{"formula": "Cu2Mg3Y4", "sg": "No. 12", "xc": "r2SCAN meta-GGA", "Y–Cu nearest-neighbor distance [Å]": 2.75, "Mg–Cu nearest-neighbor distance [Å]": 2.87}
{"formula": "CrGaF3", "sg": "No. 2", "xc": "r²SCAN+U+rVV10", "Cr–F nearest-neighbor distance [Å]": 1.95, "Ga–F nearest-neighbor distance [Å]": 2.00}
{"formula": "potassium hexacyanoplatinate(IV) (K2Pt(CN)6)", "sg": "No. 162", "xc": "r2SCAN meta-GGA", "C–N nearest-neighbor distance [Å]": 1.16, "Pt–C nearest-neighbor distance [Å]": 2.01, "K–N nearest-neighbor distance [Å]": 2.85}
{"formula": "NiCoYSi2", "sg": "No. 119", "xc": "r2SCAN meta-GGA", "Co–Si nearest-neighbor distance [Å]": 2.28, "Ni–Si nearest-neighbor distance [Å]": 2.28, "Y–Si nearest-neighbor distance [Å]": 3.04}
{"formula": "Al3PtSc2", "sg": "No. 194", "xc": "r2SCAN meta-GGA", "Pt–Al nearest-neighbor distance [Å]": 2.62, "Sc–Al nearest-neighbor distance [Å]": 3.05}
{"formula": "NpCs2F6", "sg": "No. 164", "xc": "r²SCAN+U", "Np–F nearest-neighbor distance [Å]": 2.17, "Cs–F nearest-neighbor distance [Å]": 3.05}
{"formula": "C20H6F10N2O2", "sg": "No. 2", "xc": "r²SCAN+rVV10", "H–N nearest-neighbor distance [Å]": 1.02, "C–H nearest-neighbor distance [Å]": 1.08, "C–O nearest-neighbor distance [Å]": 1.23, "C–F nearest-neighbor distance [Å]": 1.32, "C–C nearest-neighbor distance [Å]": 1.38}
{"formula": "TiLiBr4", "sg": "No. 10", "xc": "r²SCAN+U+rVV10", "Ti–Br nearest-neighbor distance [Å]": 2.53, "Li–Br nearest-neighbor distance [Å]": 2.67}